{"compound": "TiCoCuAl", "space_group": "P4mm", "method": "GGA-PBEsol", "remark": "without LO-TO splitting", "ω_max(Γ) [cm-1]": 324}